We ran DFT-HSE06 on orthorhombic BeO5Si2 (space group #62) and found that its calculated band gap is 6.77 eV.
We ran DFT-HSE06 on orthorhombic CuF2O2Rb3 (space group #51) and found that its calculated band gap is 3.08 eV.
We ran HSE06+D3 on tetragonal Br2InNa (space group #141) and found that its calculated band gap is 2.25 eV.
We ran HSEsol on Zn4SnS6 (space group C222) and found that its calculated band gap is 2.70 eV.